Calculated properties

Ga2Al2N3P (space group Cmm2), Zn substituting for Al, 1 in 8
functional: HSE06
calculated maximum bandgap in the neighbourhood of the Fermi energy: 0.555 eV
calculated highest occupied to lowest unoccupied eigenvalue gap: 0.000 eV

TeSe<sub>5</sub> (space group C2), (100)-oriented surface, 5.3 Å slab
functional: HSE06@PBE
E<sub>vac</sub> − E<sub>VBM</sub>: 6.1 eV

Pd<sub>3</sub>Te (space group I-4)
functional: r²SCAN
volume per atom: 17 Å3/atom

Pb<sub>2</sub>CdSe<sub>2</sub>Te (space group P-3m1)
functional: LAK
orientationally averaged effective hole mass (harmonic average): 0.502 m₀

Ni<sub>3</sub>InAl<sub>2</sub>, (110) film, thickness t ≈ 8 Å (ordered-cell indices), Ga substitution at the outermost Al sites
functional: PBEsol
mean density of states in a window of roughly ±0.2 eV centred on E<sub>F</sub>: 0.525 states/eV per atom

ZrSn<sub>4</sub>S<sub>7</sub>Se<sub>3</sub> (space group P3m1)
functional: rVV10
calculated maximum bandgap in the neighbourhood of the Fermi energy: 0.578 eV
calculated highest occupied to lowest unoccupied eigenvalue gap: 0.578 eV

Sc<sub>3</sub>Cu<sub>2</sub>Zn (space group P-3m1), O<sub>i</sub><sup>×</sup>, supercell of 36 atoms
functional: r²SCAN
displacement d<sub>max</sub> of the most displaced host atom: 0.411 Å

ordered ScCu<sub>2</sub>Al<sub>2.5</sub>Ga<sub>0.5</sub> (space group Cmmm)
functional: optB86b-vdW
mean density of states in a window of roughly ±0.4 eV centred on E<sub>F</sub>: 0.312 states/eV per atom

Heusler Co<sub>2</sub>MnGa (space group Fm-3m), Ti<sub>Ga</sub>, 1-in-8 replacement
functional: PBEsol
a-axis lattice constant: 5.646 Å
average distance from the dopant site to its 8 nearest neighbors: 2.427 Å
volumetric strain based on volume per atom: 0.724 %

AuHgS (space group C2/m)
functional: PBEsol
volume per atom: 24 Å3/atom

HfTaNbTe<sub>6</sub> (space group Cm)
functional: rev-vdW-DF2
mean density of states in a window of roughly ±0.4 eV centred on E<sub>F</sub>: 0.557 states/eV per atom
mixing enthalpy with respect to C2/m HfTa<sub>2</sub>Te<sub>6</sub> and C2/m HfNb<sub>2</sub>Te<sub>6</sub>: -1.893 meV per atom

Ga<sub>2</sub>S<sub>3</sub> (space group Cm), (010)-oriented surface, 7.3 Å slab
functional: HSEsol
remark: doubtful: the cells may differ in a second way, such as a distortion that only some of them made, so their differences needn't come from the stated change
E<sub>vac</sub> − E<sub>VBM</sub>: 7.1 eV

BaMnPtO6 (space group P312), neutral H interstitial, 27-atom cell
functional: ωB97X
calculated highest occupied to lowest unoccupied eigenvalue gap: 5.684 eV
total spin moment per cell: 4 Bohr magnetons
maximum local spin moment: 2.869 Bohr magnetons

Pt<sub>2</sub>PdCu<sub>3</sub> (space group P4/mmm), (110)-oriented surface, 7.7 Å slab
functional: LDA
remark: doubtful
mean density of states in a window of roughly ±0.2 eV centred on E<sub>F</sub>: 1.101 states/eV per atom

InP (space group P4<sub>2</sub>/mnm), (100)-oriented surface, 7.2 Å slab
functional: HSE12s
calculated electronic band gap: 1.9 eV
experiment: InP (phase not stated): band gap = 1.35 eV (p-type layer)

GaAl6P4As3 (space group Imm2), neutral As-on-P antisite (site 2 of 2), 28-atom cell, from the pure elements
functional: LDA
remark: doubtful: it includes the strain energy of another functional's geometry
energy of formation: 0.2 eV